DFT results

Calculations on olivine-type lithium cobalt arsenate (element: Co) with r²SCAN+U+V (U and V by linear response) yield a largest moment of an atom by r2SCAN+U+V of 2.65 μB.